{"compound": "AlN:Mg,Si (8.33 and 8.33 cat%, respectively), layered hexagonal structure with the layers fixed flat", "system": "epitaxially strained to the (0001) plane of the wurtzite phase at -2% biaxial strain, single Al40Mg4Si4N48 SQS", "method": "r²SCAN+rVV10", "mean Al charge state from Bader partitioning, positive for electron loss [e]": 2.52, "mean Mg charge state from Bader partitioning, positive for electron loss [e]": 1.69, "mean Si charge state from Bader partitioning, positive for electron loss [e]": 3.19, "mean N charge state from Bader partitioning, positive for electron loss [e]": -2.51}
{"compound": "C adatom on a freestanding 2H-MoS2 monolayer", "method": "r²SCAN+rVV10", "remark": "at one charge the adatom has sunk in, nearly as a split interstitial; the same atoms are lower as another defect; such values missed their lab check", "(1+/0) CTL above the VBM [eV]": 0.58, "(1+/0) CTL below the CBM [eV]": 1.19, "CTL (+1/0) w.r.t. vacuum [eV]": -5.58}
{"compound": "H interstitial near the amorphous Al2O3/monolayer MoS2 interface", "system": "2.4 Å inside a-Al2O3 from interface 1, coordinated by 1 O (q = +1) or 1 H (q = -1)", "method": "HSE06+D3(BJ)", "remark": "one site in one model; one charge is only metastable; the defect moves or rebonds away from this site; its depth differs with its charge; this method missed its lab check", "E(+1/-1) − E_v, 1L-MoS2 [eV]": 2.81, "(+1/-1) transition level below the conduction band minimum of monolayer MoS2 [eV]": -0.69, "E(+1/-1) − E_V, with E_V of amorphous Al2O3 [eV]": 3.45, "trap level (+1/-1) below E_C of a-Al2O3 [eV]": 1.98}
{"compound": "bare wurtzite ZnO(10-10)", "system": "ordered monolayer of the amine C8H19N (R-NH2 → RNH2*, R = octyl)", "method": "BEEF-vdW on rev-vdW-DF2 geometries", "remark": "this kind of calculation missed its lab check", "optimal packing density among 2.98, 3.98 and 4.47 (lowest energy per molecule) [molecules/nm²]": 2.98}
{"compound": "diamond cubic Si", "space_group": "Fd-3m", "system": "Zn on Si's site next to interstitial Si, net spin 1 μB at charge +1 and 0 μB at charge 0", "method": "HISS", "remark": "it has rearranged away from the named sites; this method missed its lab check", "(1+/0) CTL above the VBM [eV]": 0.97, "(1+/0) CTL below the CBM [eV]": 0.45}
{"compound": "RhH(CO)4* → Rh(CO)4* + H* on Rh(111) precovered with 6.0 CO/nm²", "system": "1.01 nm² of surface per periodic cell", "method": "rev-vdW-DF2", "remark": "this method puts whole depositions too far uphill; a ligand is bound by another atom than usual; an adsorbed state may be short-lived; it may split as it lands; the layer rearranges into a higher form than its reference, and a lower one may exist", "reaction energy with each species adsorbed separately [eV]": -0.79}
{"compound": "gold interstitial in amorphous Si2N2O", "system": "mean of per-cell minimum-energy sites", "method": "r²SCAN+rVV10 on r²SCAN geometries", "remark": "not checked against measurements; a learned potential made the glass", "(1+/1-) CTL above the VBM [eV]": 1.33}
{"compound": "β-Ga2O3", "space_group": "C2/m", "system": "pair made of S substituting for O and interstitial Li (S_O–Li_i), charge +1, on the O site with 3 Ga at 1.84 to 1.94 Å, atom: Li with 4 O at 1.77 to 2.18 Å and 3 Ga at 2.29 to 2.61 Å, part of the defect", "method": "HSE06 ΔSCF on r²SCAN geometries", "remark": "such values missed their lab check, which had only other elements", "Li 1s core-level binding energy shift relative to substitutional Li on the Ga site in charge state -2 [eV]": 2.17}
{"compound": "antipolar orthorhombic (Pbca) Hf0.25Zr0.75O2 with Si on 6.25% of the cation sites", "system": "stress-free, one quasi-random Zr23Hf7Si2O64 cell", "method": "DFT (LDA)", "remark": "not checked against measurements; a more distorted form of the stress-free polar phase is lower", "energy referenced to the polar Pca21 structure [meV per formula unit]": 14.1}
{"compound": "ordered Ga0.25Al0.75P", "space_group": "P-43m", "system": "Ce substituting for Ga (Ce_Ga), ordered alloy", "method": "hybrid DFT (HSE06)", "remark": "not checked against measurements", "sole stable charge state [e]": 0.00}
{"compound": "the reaction SiH4* → SiH3* + H* on Si-terminated tetragonal MoSi2(112) precovered with 1.8 C6H6 per nm²", "system": "1.65 nm² cell", "method": "r²SCAN+rVV10//rev-vdW-DF2", "remark": "not checked against measurements; an adsorbed state may be short-lived", "reaction energy with each species adsorbed separately [eV]": -0.72}
{"compound": "a-InGaO (In:Ga = 1:1)", "system": "In atom (bonded to 6 O; 3.06 Å from the defect) at interstitial H (charge -1; as a hydroxyl; nearest metals Ga at 2.6 Å, In at 2.7 Å, In at 2.9 Å, In at 2.9 Å and Ga at 2.9 Å)", "method": "DFT (r2SCAN)", "remark": "not checked against measurements; a learned potential made the glass; metals trap two of the electrons, and in HSE06 such forms are almost never as stable as charge +1; without the cell's charged background, about 0.2 eV higher per unit of positive charge; with the core hole its sign may differ", "In 1s binding energy shift without final-state effects, relative to the In average in the defect-free film [eV]": -0.28, "initial-state In 1s core-level binding energy shift relative to the same atom in the defect-free structure [eV]": 0.25}